Q: What does r2SCAN+rVV10 give for the band of the Si-O stretch of O bonded to Si and Zr (one mode per cell) at the reacting site before the step Zr-O-H* + Hf(NMe2)4 → Zr-O-Hf(NMe2)3* + HNMe2 (earlier: ZrCl4 binds at O-H and loses Cl as HCl, then H2O replaces the grafted group's Cl with OH, releasing HCl (three times)) on hydroxylated (101) face of α-cristobalite SiO2 with 4.9 OH nm⁻² present as single silanols (slab model with a cell area of 1.6 nm²) (remark: not checked against measurements)?
A: The infrared intensity per cell for polarization perpendicular to the surface is 400 km/mol.